Calculations on Th(NH2)N (P21) with r2SCAN+rVV10 yield a net moment of 0.00 μB per atom. With r2SCAN, we obtain for Pa (Fm-3m) a net moment of 0.00 μB per atom. Calculations on Na2ZrCl6 (R-3) with r2SCAN+rVV10 yield a net moment of 0.00 μB per atom. Calculations on BaCu2SeS (Pnma) with r2SCAN+rVV10 yield a net moment of 0.00 μB per atom. Calculations on Ag2PbO2 (C2/c) with r2SCAN yield a net moment of 0.00 μB per atom. Calculations on TaSi2 (I4/mmm) with r2SCAN yield a net moment of 0.00 μB per atom. With r2SCAN, we obtain for NaClO3 (P213) a net moment of 0.00 μB per atom. Calculations on CaAl6 (Cmmm) with r2SCAN yield a net moment of 0.00 μB per atom. Calculations on Na2ThAs2 (P63/mmc) with r2SCAN yield a net moment of 0.00 μB per atom. Calculations on MgIr3 (I4/mmm) with r2SCAN yield a net moment of 0.00 μB per atom. Calculations on TiOCl2 (Imm2) with r2SCAN+rVV10 yield a net moment of 0.00 μB per atom. With r2SCAN+rVV10, we obtain for PbCuBr3 (Cmcm) a net moment of 0.00 μB per atom.